First-principles data

With r2SCAN-D4//ωB97X-D3(BJ), we obtain for the gas-phase ion-pair formation e⁻ + As2 → As⁺ + As⁻ + e⁻ (parent molecule: diarsenic) (remark: not checked against measurements; an atom's spin-orbit lowering may be too small) a thermochemical threshold energy at 0 K of 12.97 eV.